DFT results

tetragonal LiZnPO4 [I-4, tetragonal], [100] axis strained uniaxially by +0.5% / MGGAC / theoretical smallest direct gap: 6.193 eV
monoclinic GaAlS2Se [Cm, monoclinic], [010] axis strained uniaxially by -1.2% / rSCAN / theoretical smallest direct gap: 2.535 eV
rhombohedral ZnSe [R3m, rhombohedral], (0001) in-plane biaxial strain of -2% / LC-ωPBE / theoretical smallest direct gap: 7.251 eV / total energy per atom referenced to zero strain: 8.701 meV atom⁻¹ / average in-plane stress (tensile positive): -3.239 GPa; vs experimental value: unstrained ZnSe (F-43m): band gap = 2.58 eV (298 K, direct)
tetragonal CuAuZnSnSe4 [I-4, tetragonal] / hybrid DFT (HSE06) / theoretical smallest direct gap: 0.446 eV / hole effective mass m_h* harmonically averaged over directions: 0.180 m_e
rhombohedral SiBr3 [R-3, rhombohedral] / HSE06+D3 / theoretical smallest direct gap: 5.365 eV
In2AlGaB2N6 [P1], at 1.5 GPa / HISS+SOC / theoretical smallest direct gap: 3.979 eV
monoclinic Na2LaBiTeS3 [Pm, monoclinic], [001] axis strained uniaxially by -0.5% / hybrid DFT (HSE06) / theoretical smallest direct gap: 2.661 eV
cubic LiTaIrAl [F-43m, cubic], biaxially strained by +4.5% in the (001) plane, cell otherwise fixed / hybrid DFT (HSE06) / theoretical smallest direct gap: 1.849 eV
rhombohedral Ca2NH [R3m, rhombohedral] / DD-RSH-CAM / theoretical smallest direct gap: 3.609 eV
tetragonal B2PAs [P-4m2, tetragonal], 16 GPa / DFT (LDA) / theoretical smallest direct gap: 1.215 eV
MnSiO3 [R-3] / hybrid DFT (HSE06) / theoretical smallest direct gap: 5.457 eV / maximum local spin moment: 4.320 μ_B
trigonal Ca3Sn2Cu2As4 [P-3m1, trigonal] / hybrid DFT (HSE06) (remark: doubtful) / theoretical smallest direct gap: 0.439 eV